Q: What does r2SCAN+rVV10 give for Zn<sub>3</sub>(AsO<sub>4</sub>)<sub>2</sub>·8H<sub>2</sub>O [C2/m]?
A: The exfoliation energy is 39.9 meV/Å^2, the exfoliation energy is 50 meV atom⁻¹, the interlayer binding energy without relaxation of the isolated layer is 62.1 meV/Å^2 and the depth of the monolayer valence band maximum below the vacuum level is 6.65 eV.

Q: What does r2SCAN+rVV10 give for Li<sub>2</sub>Sn(OH)<sub>6</sub>·2H<sub>2</sub>O [P2<sub>1</sub>/c]?
A: The exfoliation energy is 35.9 meV/Å^2, the exfoliation energy is 54 meV atom⁻¹ and the interlayer binding energy without relaxation of the isolated layer is 46.4 meV/Å^2.

Q: What does r2SCAN+rVV10 give for Rb<sub>2</sub>CeBr<sub>8</sub> [C2/m]?
A: The exfoliation energy is 7.3 meV/Å^2, the exfoliation energy is 54 meV atom⁻¹, the exfoliation energy from a more stable stacking is 9.6 meV/Å^2, the depth of the monolayer valence band maximum below the vacuum level is 7.36 eV and the monolayer electron affinity is 5.87 eV.

Q: What does r2SCAN+rVV10 give for Ba<sub>8</sub>Pd<sub>3</sub>P [R-3m]?
A: The exfoliation energy is 34.7 meV/Å^2, the exfoliation energy is 213 meV atom⁻¹, the exfoliation energy from a more stable stacking is 35.1 meV/Å^2, the monolayer DOS at E<sub>F</sub> is 1.06 per eV per atom and the work function W of the 2D sheet is 2.48 eV.